DFT results

Within DFT-PBEsol, Al substituting for Ni at the coincidence interface of Si-terminated NiSi2(111) with O-terminated α-quartz SiO2(0001) (one solute atom per 0.88 nm², matched at 7:4 surface cells, rotated by 19.1°, SiO2 strained by 2.4% and 2.4%) (remark: not checked against measurements; an idealized interface, with no sites tried inside the SiO2; the partner has distorted) is found to have a segregation energy at the most stable site, relative to a substitutional site in bulk NiSi2 (negative = favorable segregation) of -1.50 eV.

Within DFT-r2SCAN, molybdenum substituting for nickel at the Σ5 (310)[001] symmetric tilt grain boundary in fluorite NiSi2 (substituting for Ni 0.9 Å from the boundary plane, one solute atom per 0.92 nm²) (remark: not checked against measurements) is found to have an energy of the segregated solute minus that of the solute on a substitutional site in bulk NiSi2 of -0.30 eV.